Simulation summary

compound, method, d_N–H of the adsorbed species [Å]
Co/Si-terminated CoSi₂(110) with adsorbed CH₂CNH, rev-vdW-DF2, 1.03